ZrNi6Al in P4/mmm, neutral Zr vacancy, 32-atom cell, from the pure elements; DFT-r2SCAN; formation enthalpy 4.3 eV
Zr2Nb2C3 in R-3m, no. 166, neutral C vacancy (VC) (next to 6 Nb), supercell size: 28 atoms; DFT-PBEsol; density of states within about 0.4 eV of the Fermi energy 0.458 states/eV per atom